Computed values

LAK on r²SCAN geometries predicts that an O atom (bonded to 2 In and 1 Ga at 1.87 to 2.19 Å) in amorphous indium-gallium oxide (1:1 In:Ga) (defect-free, quenched sample 7) (remark: such values missed their lab check; a learned potential made the glass) has a ¹⁷O quadrupolar coupling constant C_Q of 4.43 MHz.
r²SCAN+rVV10 gives antipolar o-HfO2 (Pbca) with 6.25% Y cation substitution compensated by 1.56% vacancies on the O sublattice (clamped to the polar phase's (111) plane at 0% biaxial strain, in its own lowest orientation, one quasi-random Hf30Y2O63 cell) (remark: not checked against measurements) a shortest lattice parameter of the pseudocubic cell of 5.039 Å, an intermediate edge length of the pseudocubic cell of 5.070 Å and a longest pseudocubic axis of 5.227 Å.
HSE06 on r²SCAN geometries gives an O atom (neighbours Ga at 1.97 Å (which has 5 O), Ga at 1.99 Å (4 O), In at 2.20 Å (5 O), In at 2.48 Å (5 O), In at 2.55 Å (6 O); 2.31 Å from the defect) at an O vacancy with one H 2.7 Å away (charge 0; as H on metal; the missing O was bonded to 2 In and 2 Ga; the metals nearest to the vacant site are In at 1.9 Å, Ga at 2.1 Å, In at 2.2 Å, Ga at 2.5 Å and Ga at 3.6 Å) in amorphous indium-gallium oxide (2:1 In:Ga) (remark: a learned potential made the glass; this form is never the stable one in HSE06) a s-like net spin within the atom's PAW radius of 0.006 electrons and a p-orbital spin population in the atom's PAW sphere of 0.083 electrons.
r²SCAN on r²SCAN+rVV10 geometries gives a W atom (in F5W; bonded to 5 F, and to 2 O of the surface) of the adsorbed product of the step O-H* + WF6 → O-WF5* + HF on hydroxylated hexagonal La2O3(0001) (10.0 OH/nm²) (coverage 0.83 per nm²) (remark: one of several forms of this termination; the surface is metastable, as it has a lower form; the product may have lower forms; a little less sure, as it converged slowly) a q_Bader(W) with the core hole (hole charge included) of 3.03 e and an adsorbate's uptake of Bader electrons in response to core ionisation (overstates the charge transfer) of 0.67.
RPBE on rescaled r²SCAN geometries gives one B atom captured by the Al monovacancy in ScAl (space group No. 221) (B next to 8 Sc and 6 Al, including the vacancy's formation, B taken from B2H6 with release of H2, removed Al referred to the pure element) (remark: not checked against measurements) a heat of solution without zero-point correction of 1.83 eV and a solution energy E_sol with r²SCAN ZPE of 1.44 eV.
HSE06 hybrid DFT gives C on O's site next to Ga on Zr's site in monoclinic ZrO2 (space group P21/c) (charge 0, spin 1/2, on the O site with 3 Zr at a mean 2.09 Å, about C1 symmetry, nucleus: Ga with 3 O at 1.86 to 1.99 Å and 1 C at 1.92 Å, part of the defect, 1.92 Å from the atom with the most spin) (remark: this charge is never the stable one) a ⁶⁹Ga quadrupole coupling constant of -56.1 MHz, an asymmetry of the EFG tensor of 0.41, a ∫(ρ↑ − ρ↓) dV over the atom's Voronoi cell of 0.006 electrons, a spin-up minus spin-down s occupation in the atom's PAW sphere of -0.008 electrons, a p-orbital spin population in the atom's PAW sphere of -0.001 electrons and a d-orbital spin population in the atom's PAW sphere of 0.008 electrons.
r²SCAN+rVV10 predicts that the etch step *Ru + *O → RuO(g) (the Ru is an adatom, and takes O from the terrace) on Ru(10-10) with 1.1 O/nm² on the terrace (0.92 nm² cell) (remark: a structure isn't fully relaxed; its electronic state is in doubt; r2SCAN+rVV10's magnetism here may be an artefact) has a ΔE_ZPE for the activation barrier of -0.03 eV.
LAK ΔSCF on r²SCAN geometries predicts that an O atom (neighbours Zn at 1.97 Å (which has 4 O), Zn at 2.01 Å (4 O), Zn at 2.02 Å (3 O), Zn at 2.06 Å (5 O); 2.65 Å from the defect) at an O vacancy holding one H (charge -1; as H on metal; the missing O was bonded to 1 In and 3 Zn; nearest metals Zn at 1.8 Å, Zn at 2.0 Å, Zn at 2.2 Å, In at 2.7 Å and Zn at 3.0 Å) in amorphous indium-zinc oxide (1:5 In:Zn) (remark: not checked against measurements; a learned potential made the glass; it may ionize in a larger cell; metals trap two of the electrons, and in HSE06 such forms are almost never as stable as charge +1; includes a lasting rearrangement of the glass; without the cell's charged background, about 0.2 eV higher per unit of positive charge) has an EB(O 1s) − ⟨EB(O 1s, defect-free film)⟩ of 0.07 eV.
ωB97X-D3(BJ) gives the transition state of the gas-phase reaction CoCp2 + C6H5OH → Co(OC6H5)Cp + CpH (quartet path; second reactant: a molecular model of a phenolic hydroxyl; surface modeled: an oxidised carbon mask, or a resist) an absolute value of the imaginary frequency of 1126 cm^-1, a net Hirshfeld charge on the first reactant moiety of 0.12 e and a total spin population on the atoms of the first reactant of 2.92.
HSE06 hybrid DFT predicts that N on O's site near the interface of amorphous Al2O3 on amorphous InGaZnO4 (0.4 Å into the amorphous Al2O3 from interface 2, at a site bonded to 2 Al + 2 In) (remark: one site in one model; a metastable level; this method missed its lab check) has an Et − Ev (0/-1), a-InGaZnO4 of 1.72 eV, a conduction band minimum of amorphous InGaZnO4 minus the (0/-1) charge transition level of 0.91 eV, an Et − Ev (0/-1), a-Al2O3 of 1.57 eV and a conduction band minimum of amorphous Al2O3 minus the (0/-1) charge transition level of 3.87 eV.
GGA-PBEsol predicts that a 5-atom Ag cluster on β-Si3N4(10-10) with 4.5 NH2 and 4.5 NH per nm² (unreacted with the surface) (remark: the same calculation in r2SCAN+rVV10 missed its lab check) has an energy change on going from the flat-lying to the heaped or upright form of -0.10 eV.
RPBE//rev-vdW-DF2 gives adsorbed SiHCl3 on the silicon-terminated (111) surface of C54-phase TiSi2 already bearing 5.9 iodine adatoms per square nanometer (1.36 nm² cell) (remark: the same calculation in rev-vdW-DF2 missed its lab check on clean surfaces; a pose with a barely broken bond is lower; an adsorbed state may be short-lived; the layer has a lower arrangement that the search missed) a shift in adsorption energy vs. the clean surface (positive if weaker) of 0.20 eV.
rev-vdW-DF2 predicts that Pt(CH3)_ads → Pt_ads + CH3_ads on platinum (111) (remark: this method missed its lab check; the barrier may be far too high, as the top wasn't joined to the reactant; no saddle, as the path falls straight to the products) has a peak energy of the proposed reaction pathway with respect to the adsorbed reactant of 0.64 eV.
harmonic transition-state theory on optB88-vdW//rev-vdW-DF2 predicts that the surface reaction Si3H8(ads) + F(ads) → SiH3SiH2SiH2(ads) + HF(ads) on Si-terminated hexagonal MoSi2(10-11) (remark: the same calculation in rev-vdW-DF2 missed its lab check on barriers; the surface itself rearranges) has a log₁₀(k1/s⁻¹), forward step, per site with θ = 1 for each adsorbed reactant, T = 200 °C of -4.9, a log₁₀(k1/s⁻¹), forward step, per site with θ = 1 for each adsorbed reactant, T = 300 °C of -1.9 and a log₁₀(k1/s⁻¹), forward step, per site with θ = 1 for each adsorbed reactant, T = 400 °C of 0.2.
r2SCAN meta-GGA predicts that a Nb–H defect pair (Nb_Mo–H_i) in 2H-MoS2 (space group No. 194) (2H polytype, at the measured lattice, charge 0) (remark: such values missed their lab check, which had only other elements) has a S 2p BE shift vs. defect-free bulk in the initial-state approximation (single atom 3.9 Å from the defect centre, higher-valued of 2 environments at this distance) of 0.03 eV, an initial-state S 2p BE shift vs. the perfect crystal (avg. of 2 atoms, 4.0 Å from defect center) of 0.11 eV and an initial-state Mo 3d BE shift vs. the perfect crystal (avg. of 2 atoms, 4.3 Å from defect center) of -0.16 eV.
rev-vdW-DF2//r²SCAN+rVV10 gives Ge(110):H (1 ML H on the top Ge atoms) after adsorption of 26.5 O per nm² (1.36 nm² cell) (remark: a rebuilt layer, which a real surface needn't reach; r2SCAN+rVV10 missed its lab check on level shifts) a vacuum potential energy step change from the unmodified surface, relative to the deep-slab potential of 1.50 eV.
r2SCAN meta-GGA predicts that an O atom (bonded to 3 In and 1 Zn; 2.83 Å from the defect) at interstitial H (charge -1; as a hydroxyl; nearest metals Ga at 2.3 Å, In at 2.5 Å, Ga at 2.5 Å, In at 2.6 Å and In at 2.9 Å) in amorphous indium gallium zinc oxide with an atomic ratio of In:Ga:Zn = 3:2:1 (remark: such values missed their lab check; a learned potential made the glass; metals trap two of the electrons, and in HSE06 such forms are almost never as stable as charge +1; includes a lasting rearrangement of the glass; the sign means little, as η is near 1) has a ¹⁷O quadrupolar coupling constant C_Q of -1.44 MHz and an asymmetry ηQ of the quadrupole coupling tensor of 0.95.
HSE06 hybrid DFT predicts that a Ga dangling bond (backed by three N) with added S near the interface of Si3N4 on the polar faces of GaN (0.6 Å into the GaN from interface 1, the Ga face, (0001), of GaN against Si3N4) (remark: one site in one model; the passivant also bonds to other atoms; its rebonding leaves an atom further out short of a bond; this method missed its lab check) has a one third of the trace of the 14N hyperfine tensor A, atom with the most spin, charge state +2 of 26.6 MHz.
harmonic transition-state theory on rev-vdW-DF2 gives the reaction MoH2Cp2* → MoH2(Cp)* + (Cp)* on Mo(110) precovered with 1.7 (Cp) per nm² (1.75 nm² cell) (remark: this method missed its lab check on clean surfaces' barriers; an adsorbate's ring lies on the surface, and has nearly left its metal; may be too fast, as any rise to the separated fragments isn't counted) a log10(kf/s⁻¹) at 200 °C of 9.7, a log10(kf/s⁻¹) at 300 °C of 10.3 and a log10(kf/s⁻¹) at 400 °C of 10.7.
r2SCAN meta-GGA predicts that an interstitial Fe atom (Fe_i) in ZrN (space group No. 225) (remark: not checked against measurements) has a Fe defect formation energy (reference: elemental bulk Fe) of 6.92 eV.
RPBE//rev-vdW-DF2 gives the reaction 2 Ni(acac)2(g) + 7/2 [Al(N(CH3)2)3]2(g) + 13/2 H2(g) → Ni2Al3(s) + 4 Al(N(CH3)2)2(acac)(g) + 13 HN(CH3)2(g) (acac: acetylacetonate) (remark: this method missed its lab check, putting depositions too far uphill) an electronic energy change of the reaction, ΔE of -6.93 eV, a reaction free energy ΔG(T = 200 °C, pi = 1 bar for each gas) of -11.74 eV, a reaction free energy ΔG(T = 300 °C, pi = 1 bar for each gas) of -12.91 eV and a reaction free energy ΔG(T = 400 °C, pi = 1 bar for each gas) of -14.04 eV.
optB86b-vdW predicts that a bilayer of BiTeBr (Br-Bi-Te from the bottom) on BiTeBr (Te-Bi-Br from the bottom) in AbC AbC stacking (sites lettered from the bottom, anions in capitals) (remark: not checked against measurements; sensitive to the choice of valence shells) has an interlayer spacing d (between the facing atomic planes) of 2.933 Å.
DD-PBE0 on r²SCAN+rVV10 geometries gives rock-salt MgO co-substituted on the Mg site by 1 Nb and 3 Li in 16 formula units (lowest arrangement found, stress-free, space group Fmm2) (remark: not checked against measurements) a calculated band-gap energy of 5.79 eV.
r²SCAN+rVV10 predicts that one H2 molecule in amorphous Sc2O3 (at one cell's lowest site, centred 2.01 Å from the nearest atom of the undisturbed glass, closest contact H to O 1.98 Å) (remark: not checked against measurements; a learned potential made the glass; for the intact gas, which may also react with the glass) has a ΔE_sol (free gas → dissolved state, negative if exothermic) of 0.41 eV and a change in zero-point energy on dissolution of 0.18 eV.
rev-vdW-DF2 predicts that the band of the Si-N stretch of NH2 bonded to Si (mixed with the motion of the slab's own bonds; 7 modes per cell) at the reacting site before the step N-H* + HfCl4 → N-HfCl3* + HCl on α-cristobalite SiO2(101) slab bearing 4.9 NH2 per square nanometer of surface (1.6 nm² cell) (remark: not checked against measurements; one of several forms of this termination) has an IR intensity per cell from the dynamic dipole normal to the surface of 310 km/mol.
HSE06 hybrid DFT predicts that a Tc-for-Ti substitution (Tc_Ti) in rutile TiO2 (space group No. 136) (charge +2, spin 1/2, about C2 symmetry, nucleus: O with 3 Ti at 1.93 to 1.97 Å, 5.45 Å from the atom with the most spin, mean of 4 alike) has a ¹⁷O A-tensor eigenvalue of smallest magnitude of -1.57 MHz, a ¹⁷O A-tensor eigenvalue of intermediate magnitude of -1.60 MHz, a ¹⁷O A-tensor eigenvalue of largest magnitude of -1.86 MHz and a core-polarisation term of the isotropic ¹⁷O HFCC of -0.03 MHz.
rev-vdW-DF2 predicts that the reaction CpH* → (Cp)* + H* on Al-terminated D023-ZrAl3(110) (remark: this method missed its lab check) has an Ea from the adsorbed reactant of 0.87 eV and an energy of the activated complex relative to the reactant in the gas phase of -0.32 eV.
PBEsol ΔSCF on r²SCAN+rVV10 geometries gives a surface Si atom (bonded to 2 Si, and to In of the adsorbate; 0.8 Å above the adsorbate-free surface's top heavy atom) beside reacted InMe3 (split into CH3In (on Si) and 2 × CH3 (on Si)) on clean Si(111)-(2×2) adatom–rest-atom surface (coverage 0.65 per nm²) (remark: its lab check passed, but had no case like this; the real surface's full reconstruction is left out; other products may be lower) a binding energy Eb of the silicon 2p3/2 level with respect to the vacuum level of the surface without adsorbates (calibrated to one measured line) of 103.71 eV and a Si 2p3/2 core-level shift with respect to the substrate line of -0.51 eV.
LAK on r²SCAN geometries predicts that a Zn atom (bonded to 4 O; 3.10 Å from the defect) at an O vacancy (charge +2; the missing O was bonded to 1 In and 2 Ga; nearest metals Ga at 1.7 Å, Ga at 2.2 Å, In at 2.3 Å, Zn at 3.1 Å and In at 3.3 Å) in amorphous In-Ga-Zn oxide (In:Ga:Zn = 2:1:1) (remark: such values missed their lab check; a learned potential made the glass; includes a lasting rearrangement of the glass) has a C_Q (e²qQ/h) of ⁶⁷Zn of 46.5 MHz.
DD-PBE0 predicts that H interstitial in amorphous In-Al-Zn-O (In:Al:Zn = 3:1:2) (mean over sites) (remark: a learned potential made the glass; not checked against measurements; some of its traps are shallow in r2SCAN, and may ionise in a larger cell) has an Ec − ε(-1/+1) of -0.24 eV and a +1/-1 defect level depth below the conduction band edge (positive = below EC), after any hop to a lower-energy site in each charge state of -0.25 eV.
r²SCAN+rVV10 on r²SCAN geometries gives interstitially incorporated Ir in amorphous SrTiO3 (charge +1, Fermi level at mid-gap, mean over cells' lowest sites) (remark: not checked against measurements; a learned potential made the glass) a solution energy with respect to elemental bulk Ir of 2.17 eV and a formation energy with μ_Ir set to the energy of an isolated Ir atom of -5.41 eV.
ωB97X-D3(BJ) gives the reactant complex of the gas-phase ligand exchange MoCp2Cl2 + BH3 → MoHCp2Cl + BH2Cl (singlet) a scissile Mo–Cl bond distance of 2.46 Å, a Mayer bond order (MBO) of the Mo–Cl bond cleaved during the reaction of 0.75, a scissile B–H bond distance of 1.21 Å, a Mayer bond order (MBO) of the B–H bond cleaved during the reaction of 0.94, a molybdenum–hydrogen distance for the bond that the reaction forms of 3.47 Å and a Mo–H Mayer BO (bond made in the reaction) of 0.00.